Simulation summary

compound, case, method, remark, non-dissociative adsorption energy (negative if bound) [eV]
bare Co(0001), "aniline adsorbed, 0.84 nm² cell", optB88-vdW//r2SCAN+rVV10, not checked against measurements, -1.62
amorphous SiO2 with 4.1 OH per nm², "(2,4-dimethylpentadienyl)(ethylcyclopentadienyl)ruthenium adsorbed on a full inhibitor layer of (dimethylamino)trimethylsilane (bound by SiMe3(NMe2) + H* → SiC3H9* + C2H7N; 2.8 per nm²), 1.45 nm² cell", HSE06-D3(BJ)//r2SCAN+rVV10, not checked against measurements; one patch of a glass that a learned potential made; the slab has a lower form, -0.61
"bare tetragonal W2N(001), of the β-Mo2N type", "(dimethylamino)trimethylsilane adsorbed, supercell area of 1.46 nm²", optB88-vdW//r2SCAN+rVV10, not checked against measurements; its electronic state is in doubt; the slab has a lower form, -1.49
a-Al₂O₃ slab with 7.2 surface OH per nm², "1-octanethiol adsorbed, supercell area of 2.22 nm²", rev-vdW-DF2//r2SCAN+rVV10, not checked against measurements; one patch of a glass that a learned potential made; the slab has a lower form, -1.17
"amorphous Si₂N₂O (1.7 NH₂/nm², 3.4 OH/nm², 3.4 NH/nm²)", "HfCl4 adsorbed, supercell area of 1.18 nm²", r2SCAN+rVV10, not checked against measurements; includes a surface proton's move; one patch of a glass that a learned potential made; the slab has a lower form, -1.88
Cu₂O(100) with 5.6×10¹⁴ cm⁻² bridging OH (copper native oxide model), "tricarbonyl(trimethylenemethane)ruthenium adsorbed on a full inhibitor layer of (dimethylamino)trimethylsilane (bound by SiMe3(NMe2) + H* → SiC3H9* + C2H7N; 2.8 per nm²), less one molecule per cell,, supercell area of 1.43 nm²", rev-vdW-DF2//r2SCAN+rVV10, not checked against measurements, -0.58
bare Ru(0001) surface, "tricarbonyl(trimethylenemethane)ruthenium adsorbed on a full inhibitor layer of methanethiol (bound by MeSH → CH3S* + ½ H2; 6.3 per nm²), less one molecule per cell,, supercell area of 1.57 nm²", r2SCAN+rVV10, not checked against measurements, -0.62
bare Cu(111) surface, "RuO4 adsorbed on a full inhibitor layer of hexafluoroacetylacetone (enol) (bound by Hhfac → C5HO2F6* + ½ H2; 2.7 per nm²), supercell area of 1.48 nm²", r2SCAN+rVV10, "not checked against measurements; the inhibitors move aside, over an unknown barrier", -3.74
clean (001) surface of C54-type TiSi₂, "MoO2Cl2 adsorbed on a full inhibitor layer of pyridine (bound by pyridine → C5H4N* + H*; 3.8 per nm²), less one molecule per cell,, supercell area of 1.57 nm²", optB88-vdW//r2SCAN+rVV10, not checked against measurements; the slab has a lower form, -1.80
bare W(110), "MoO2Cl2 adsorbed on a full inhibitor layer of butanethiol (bound by BuSH → C4H9* + S* + ½ H2; 2.7 per nm²), less one molecule per cell,, 1.48 nm² cell", rev-vdW-DF2//r2SCAN+rVV10, not checked against measurements, -3.58
a-HfO₂ slab with 6.7 surface OH per nm², "trichloro(cyclopentadienyl)hafnium adsorbed on a full inhibitor layer of bis(dimethylamino)dimethylsilane (bound by SiMe2(NMe2)2 + H* → SiC4H12N* + C2H7N; 1.7 per nm²), less one molecule per cell,, supercell area of 1.19 nm²", r2SCAN+rVV10, not checked against measurements; includes a rearrangement of the surface; one patch of a glass that a learned potential made, -1.31
bare Mo(110) surface, "trimethylgallium adsorbed on a full inhibitor layer of butanethiol (bound by BuSH → C4H9S* + ½ H2; 5.9 per nm²), less one molecule per cell,, supercell area of 1.54 nm²", optB88-vdW//r2SCAN+rVV10, not checked against measurements, -0.55
"dimerized (100) face of Si₀.₅Ge₀.₅ (2×1 reconstruction, every dimer atom singly H-terminated)", "SiHCl3 adsorbed, supercell area of 1.22 nm²", r2SCAN+rVV10, not checked against measurements; one random arrangement of the alloy, -0.31
a-Si₃N₄ surface bearing 4.3 NH₂ groups and 4.3 NH groups per nm², "HfCl4 adsorbed on a full inhibitor layer of butyltrihydroxysilane (bound by Si(nBu)(OH)3 + NH2* → SiC4H11O3* + NH3; 3.4 per nm²), less one molecule per cell,, supercell area of 1.16 nm²", optB88-vdW//r2SCAN+rVV10, not checked against measurements; one patch of a glass that a learned potential made; the reference layer relaxed to a lower form; the slab has a lower form, -1.74
hydroxylated m-ZrO₂(1̄11) with 4.5 bridging OH/nm², "H2 adsorbed on a full inhibitor layer of butylphosphonic acid (bound by BuPO3H2 + OH* → PC4H10O3* + H2O; 4.5 per nm²), supercell area of 1.33 nm²", rev-vdW-DF2//r2SCAN+rVV10, r2SCAN+rVV10 missed its lab check on layers' densities and losses; the reference surface relaxed to a lower form, -0.07
bare (100) face of TiN, "tricarbonyl(trimethylenemethane)ruthenium adsorbed on a full inhibitor layer of 1,2,4-triazole (bound by triazole → C2H2N3* + ½ H2; 5.6 per nm²), less one molecule per cell,, supercell area of 1.78 nm²", optB88-vdW//r2SCAN+rVV10, not checked against measurements, -1.02
H-terminated Si(110) (one H per top-layer Si atom), "SiH3Cl adsorbed, supercell area of 1.25 nm²", rev-vdW-DF2//r2SCAN+rVV10, not checked against measurements, -0.22
bare Pt(111) surface, "(1-ethyl-1,4-cyclohexadiene)(ethylbenzene)ruthenium adsorbed, supercell area of 1.07 nm²", r2SCAN+rVV10, crowded by its periodic images; its electronic state is in doubt; the adsorbed molecule has a nearly broken bond, -3.61
H-passivated Ge(100)-2×1 with each dimer atom bonded to one H, "SiH3Cl adsorbed, supercell area of 1.28 nm²", optB88-vdW//r2SCAN+rVV10, not checked against measurements, -0.33
a-TiO₂ slab with 4.1 surface OH per nm², "bis(ethylcyclopentadienyl)ruthenium adsorbed on a full inhibitor layer of pyridine (bound by pyridine + H* → C5H6N*; 1.4 per nm²), less one molecule per cell,, supercell area of 1.46 nm²", rev-vdW-DF2//r2SCAN+rVV10, not checked against measurements; one patch of a glass that a learned potential made, -0.81
"Mo native oxide, modeled as a-MoO₃ with 4.1 OH/nm²", "tetrakis(dimethylamido)hafnium adsorbed on a full inhibitor layer of ethanol (bound by EtOH + OH* → C2H5O* + H2O; 3.4 per nm²), less one molecule per cell,, supercell area of 1.46 nm²", r2SCAN+rVV10, not checked against measurements; a structure isn't fully relaxed; one patch of a glass that a learned potential made, -2.22
AlN(0001) with θ(NH₂) = 0.75 and θ(NH₃) = 0.25 per top-layer Al atom, "MoO2Cl2 adsorbed, supercell area of 1.00 nm²", HSE06-D3(BJ)//r2SCAN+rVV10, not checked against measurements; includes a surface proton's move; the polar slab has an unscreened field, -1.11